Computed values

Ta2SeS2 in P21/m, no. 11
functional: r²SCAN
Ta–S nearest-neighbor distance: 2.41 Å
Ta–Se nearest-neighbor distance: 2.72 Å

Tl2CoCl4 in P21/m, no. 11
functional: r2SCAN+U+rVV10
mean Co spin moment together with the spin it induces in its surroundings: 3 μB